Calculated properties

| compound | space group | case | theory | remark | result |
|---|---|---|---|---|---|
| Si4O5N2 with an amorphous structure | - | one Kr atom, at the minimum-energy site of one simulation cell, centre 3.15 Å from the closest atom of the guest-free glass, closest contact Kr···O = 3.20 Å | rev-vdW-DF2 on r²SCAN+rVV10 geometries | not checked against measurements; a learned potential made the glass | insertion energy (from the gas phase, negative when bound) -0.22 eV |
| CuAl2 | I4/mcm | interstitial S, most stable site, S next to 4 Al, S taken from S2 gas | r2SCAN | not checked against measurements | dissolution energy neglecting zero-point vibrations -0.21 eV; solution energy E_sol including zero-point energy -0.18 eV |
| TiSi2 | Fddd, No. 70 | He bound to the Ti vacancy, He with 10 Si and 4 Ti neighbors, including vacancy formation, chemical potentials from gaseous He and pure Ti | RPBE on rescaled r²SCAN geometries | not checked against measurements | dissolution energy neglecting zero-point vibrations 5.14 eV; dissolution energy with r2SCAN zero-point correction 5.24 eV |
| Si32C16O48H32 supercell representing OSG (SiCOH) with one CH2 bridge per three oxygen bridges | - | one Cl2 molecule, at the minimum-energy site of one simulation cell, centre 2.84 Å from the closest atom of the guest-free glass, closest contact Cl···O = 2.66 Å | PBE0-D3(BJ) on r²SCAN+rVV10 geometries | not checked against measurements; the glass is a bond-switching model; for the intact gas, which may also react with the glass | insertion energy (from the gas phase, negative when bound) -0.49 eV |
| TaN | P-6m2 | Ni on N's site, rich limits set by the pure elements or spontaneous vacancies, ignoring other compounds | RPBE on r²SCAN geometries | not checked against measurements; may not be converged with the cell's size | defect formation energy of dissolved Ni, Ta-rich chemical potentials, bulk Ni reference 5.10 eV; defect formation energy of dissolved Ni, N-rich chemical potentials, bulk Ni reference 6.99 eV |
| Al | Fm-3m, No. 225 | bound vacancy–boron pair, B–Al coordination number 5, vacancy formation term included, B chemical potential of α-rhombohedral boron | PBEsol on rescaled r²SCAN geometries | not checked against measurements | dissolution energy neglecting zero-point vibrations 2.15 eV |
| Al3Sc | Pm-3m | Ti on Al's site, rich limits set by the pure elements or spontaneous vacancies, ignoring other compounds | PBEsol on r²SCAN geometries | not checked against measurements | defect formation energy of dissolved Ti, Al-rich chemical potentials, bulk Ti reference 0.75 eV; defect formation energy of dissolved Ti, Sc-rich chemical potentials, bulk Ti reference 0.12 eV |
| TiN | Fm-3m, No. 225 | Mn incorporated on the Ti sublattice, chemical-potential range limited by precipitation of the pure elements or by vacancies forming spontaneously, without other compounds as competing phases | r2SCAN | not checked against measurements | defect formation energy of dissolved Mn, Ti-rich chemical potentials, bulk Mn reference 1.96 eV; defect formation energy of dissolved Mn, N-rich chemical potentials, bulk Mn reference -0.26 eV |